DFT results

ruthenium (No. 194), zirconium on the ruthenium site at the prism-plane a-type edge dislocation, 1/3⟨11-20⟩(1$\bar{1}$00) slip system, line direction ξ = [0001], 1 defect per 8.5 Å of line length / DFT (PBEsol) / distance between Zr and its closest neighboring atom at the core 2.7 Å / q_Löwdin(Zr) at the dislocation core 0.17 e / lowest-energy site to core center distance 1.7 Å / excess Voronoi volume of its most stable site in the clean dislocation core 21.2 %
ruthenium aluminide (No. 221), Zr_Ru at the (110) APB, R = 1/2[1$\bar{1}$1], after in-plane sliding away from the ideal structure / r2SCAN meta-GGA / nearest-neighbour distance of Zr at the site closest to the fault plane 2.692 Å / Bader charge of Zr far from the fault 1.33 e / d$_{NN}$(Zr) far from the fault 2.791 Å / V$_{rel}$ (far from the fault) 10.7 Å³